Simulation summary

compound & case & theory & remark & result \\
\hline
Ge(111) with every top Ge atom bearing a single H & etch step (*Ge)3Ge(OCH3) + HCl(g) → (*Ge)2GeCl(OCH3) + *GeH (HCl breaking the Ge-Ge back bond), simulation cell with a 1.25 nm² cross-section parallel to the surface & HSE06-D3(BJ)//r²SCAN+rVV10 & r2SCAN+rVV10 missed its lab check on barriers & activation energy from the adsorbed state 2.08 eV; transition-state energy relative to the separated reactants 1.61 eV; energy barrier for the back reaction 1.37 eV \\
β-Si3N4(0001) with 6.0 F and 6.0 NH per nm² & etch step (*N)SiF3 + HF(g) → *NH + SiF4(g) (HF breaking the last Si-N back bond; once the site has reacted with 2 HF), 1.50 nm² cell & HSE06-D3(BJ)//r²SCAN+rVV10 with a ωB97M-V cluster correction & r2SCAN+rVV10 missed its lab check on barriers & activation energy from the adsorbed state 1.28 eV; transition-state energy relative to the separated reactants 0.97 eV; reverse barrier height measured from the adsorbed product state 1.98 eV \\
H-covered Si(110) with one adatom bound to each topmost Si & etch step H2O2(g) → H2O (near the surface, with no covalent bond to it) + O (on the site's own Si and its neighbour H), with the surface's Si-H (the named bond) parted (the first reaction of H2O2 near the Si-H end group's bond of (*Si)(*SiH)2SiH), computational cell spanning 1.25 nm² in the surface plane & r²SCAN+rVV10 & this method missed its lab check on barriers; another bond may react more easily & activation energy from the adsorbed state 0.79 eV; transition-state energy relative to the separated reactants 0.57 eV; energy barrier for the reverse reaction 5.06 eV; overall activation barrier ΔE‡ (largest uphill difference between any state and a subsequent one) 0.79 eV \\
(101)-oriented alpha-cristobalite SiO$_{2}$ with a silanol number of 4.9 OH/nm2 (all single silanols) & reaction O-AlEt2* + H2 → O-AlHEt* + C2H6 (co-reactant's ligand exchange; following O-H* + AlEt3 → O-AlEt2* + C2H6; the grafted Al is bonded to one O and one OH of the surface), calculated in a cell of 1.63 square nanometers & rev-vdW-DF2//r²SCAN+rVV10 & r2SCAN+rVV10 missed its lab check on barriers & activation energy from the adsorbed state 1.58 eV; transition-state energy relative to the separated reactants 1.51 eV; E$_{a}$,rev (from adsorbed products) 1.37 eV \\
hydroxylated α-Al$_{2}$O$_{3}$(0001) surface bearing 15.3 bridging OH per nm² & reaction O-H* + (O)2SiH2* → (O)3SiH* + H2 (later ligand exchange; following O-H* + SiH2Cl2 → O-SiH2Cl* + HCl and then O-H* + O-SiH2Cl* → (O)2SiH2* + HCl; the grafted Si is bonded to two O of the surface), calculated in a cell of 1.37 square nanometers & RPBE//r²SCAN+rVV10 & r2SCAN+rVV10 missed its lab check on barriers & energy barrier 1.32 eV; E$_{a}$,rev (from adsorbed products) 1.71 eV \\
dimerized Si$_{0.5}$Ge$_{0.5}$(100)-(2×1) with all dimer atoms singly capped by chlorine & etch step (*Si)SiCl3 → *SiCl + SiCl2(g) (SiCl2 leaving; once the site has reacted with 2 HCl), Si site (starting bonds Cl 2.04, Cl 2.04, Cl 2.04, Si 2.38 Å) whose 2.04 Å and 2.38 Å bonds are both broken, cell area 1.22 nm² & HSE06-D3(BJ)//r²SCAN+rVV10 & r2SCAN+rVV10 missed its lab check on barriers; includes the strain of a crowded layer; one random arrangement of the alloy & activation barrier 1.68 eV \\
pristine (001) facet of monoclinic-phase ZrO$_{2}$ & etch step *ZrBr2 + HBr(g) → *ZrBr2-Br + H (on 1 O), where Br is shared with Zr (HBr splitting its H-Br bond; once the site has reacted with 2 HBr), computational cell spanning 1.07 nm² in the surface plane & r²SCAN+rVV10 & not checked against measurements; a barrierless path may exist; the molecule first splits at other atoms; the saddle may be that of another motion; the surface is metastable, as it has a lower form & activation energy from the adsorbed state 1.10 eV; transition-state energy relative to the separated reactants 0.60 eV; overall activation barrier ΔE‡ (largest uphill difference between any state and a subsequent one) 1.10 eV \\
In$_{2}$O$_{3}$(111) (bixbyite, Ia-3, fluorinated surface, 3.4 F/nm²) & ligand transfer F* + AlCl(CH3)2 → CH3* + AlFCl(CH3), which hands CH3 to a top In atom (originally bonded to 3 O and 3 F), simulation cell with a 1.78 nm² cross-section parallel to the surface & r²SCAN+rVV10 & this method missed its lab check on barriers; a higher saddle may lie on the way; the barrier may be largely the molecule's release from another site; the reagent may bind far more strongly at the surface's O & activation energy from the adsorbed state 1.75 eV; overall barrier height with desorption, max(E$_{j}$ − E$_{i}$) for state j after state i 3.07 eV \\